Calculated properties

Co3 Mn1 Te4 (space group #215) by DFT-r2SCAN => 1D u$_{rms}$(Co) at 0 K 0.048 angstrom, 1D u$_{rms}$(Mn) at 0 K 0.048 angstrom, 1D u$_{rms}$(Te) at 0 K 0.041 angstrom